Simulation summary

CoPtFe$_{2}$ (Pmmm, #47)
functional: SevenNet-l3i5 (machine-learned potential)
formation energy per atom: -0.19 eV per atom

MnV$_{3}$Na$_{4}$O$_{8}$ (P$\bar{1}$, #2)
functional: PBE+U
formation energy per atom: -2.26 eV per atom

In2GaSb3 (Imm2)
functional: optB88-vdW
formation energy per atom: -0.12 eV per atom

SnGeSe4 (C2)
functional: PBE+D3(BJ)
formation energy per atom: -0.24 eV per atom

Sn$_{2}$La$_{3}$Ca$_{3}$ (Pmmm, #47)
functional: DFT-PBE
formation energy per atom: -0.39 eV per atom

Ti$_{2}$ZrN$_{3}$ (Cmmm, #65)
functional: DFT-PBEsol
formation energy per atom: -1.89 eV per atom

Al$_{4}$PAsSb$_{2}$ (Cm, #8)
functional: DFT-PBEsol
formation energy per atom: -0.27 eV per atom

cubic SrRuO3 (Pm-3m)
functional: DFT-PBEsol
remark: not the ground state; doubtful: it includes the strain energy of another functional's geometry
formation energy per atom: -1.85 eV per atom

GaAl$_{2}$YN$_{4}$ (I4/mmm, #139)
functional: MACE-MPA-0 (machine-learned potential)
formation energy per atom: -0.80 eV per atom

Ti$_{2}$TaN$_{3}$ (R32, #155)
functional: DFT-PBEsol
formation energy per atom: -1.48 eV per atom

NbTaC$_{2}$ (Imma, #74)
functional: MACE-MPA-0 (machine-learned potential)
formation energy per atom: -0.59 eV per atom

Sn$_{4}$S$_{3}$SeTe$_{4}$ (P3m1, #156)
functional: revPBE+D3(BJ)
remark: doubtful: it includes the strain energy of another functional's geometry
formation energy per atom: -0.24 eV per atom

SbB2N3 (C2/m)
functional: rev-vdW-DF2
formation energy per atom: -0.43 eV per atom

TiZrBa$_{2}$O$_{6}$ (Amm2, #38)
functional: TPSS
remark: doubtful: it includes the strain energy of another functional's geometry
formation energy per atom: -3.24 eV per atom

AlInYN$_{3}$ (Imm2, #44)
functional: PET-MAD-S 1.6 (machine-learned potential)
formation energy per atom: -0.96 eV per atom

TiN (P6$_{3}$/mmc, #194)
functional: DFT-r2SCAN
remark: doubtful: it includes the strain energy of another functional's geometry
formation energy per atom: -1.67 eV per atom
measured: TiN (fcc, Fm-3m): formation enthalpy = -338 kJ/mol

AlB4As5 (R3m)
functional: DFT-PBE
remark: doubtful: it includes the strain energy of another functional's geometry
formation energy per atom: 0.04 eV per atom

PbGeP$_{2}$ (P3m1, #156)
functional: PET-OMat-S+D3(BJ) (machine-learned potential)
formation energy per atom: 0.15 eV per atom

MoWTe$_{4}$ (Pm, #6)
functional: optB88-vdW
formation energy per atom: -0.15 eV per atom

AlInSb$_{2}$ (P3m1, #156)
functional: SevenNet-l3i5 (machine-learned potential)
formation energy per atom: -0.13 eV per atom

Ti$_{2}$ZrBa$_{3}$O$_{9}$ (P4mm, #99)
functional: DFT-PBE
remark: doubtful: it includes the strain energy of another functional's geometry
formation energy per atom: -3.13 eV per atom

InY$_{4}$N$_{5}$ (R$\bar{3}$m, #166)
functional: PET-OMat-S (machine-learned potential)
formation energy per atom: -1.39 eV per atom

V$_{2}$SbAsS$_{6}$ (Cm, #8)
functional: MACE-MPA-0 (machine-learned potential)
remark: doubtful: it includes the strain energy of another functional's geometry
formation energy per atom: -0.42 eV per atom

Ru3Pt2Ni3 (P4mm)
functional: PET-OMat-S (machine-learned potential)
formation energy per atom: 0.02 eV per atom